When a surface N atom (bonded to 3 Ti; accepting an H bond from N; 0.1 Å above the adsorbate-free surface's top heavy atom) beside reacted NF3 (split into F2HN (with H from the slab, with no bond to the surface) and F (on Ti)) on TiN(111) with a full NH adlayer extending the nitrogen sublattice (surface coverage 1.08 nm⁻²) is calculated with r²SCAN+rVV10 (remark: an idealized termination; other products may be lower), the N-Ti bond length (min) is 1.85 Å, the d_max(N–Ti) is 1.96 Å and the H···acceptor distance of the hydrogen bond accepted from N is 1.94 Å.